{"formula": "hydroxylated α-cristobalite SiO2(101) (single silanols, 4.9 OH/nm²)", "case": "reaction O-AlMe2* + H2O2 → O-AlMe(OOH)* + CH4 (co-reactant's ligand exchange; following O-H* + AlMe3 → O-AlMe2* + CH4; the grafted Al is bonded to one O and one OH of the surface), in-plane supercell area of 1.63 nm²", "xc": "transition-state theory on HSE06-D3(BJ)//r2SCAN+rVV10", "remark": "r2SCAN+rVV10 missed its lab check on barriers", "log10 of the rate constant of crossing the barrier in s⁻¹ (from the adsorbed state, 300 °C)": 6.1, "log10 of the rate constant of crossing the barrier in s⁻¹ (from the adsorbed state, 400 °C)": 7.0}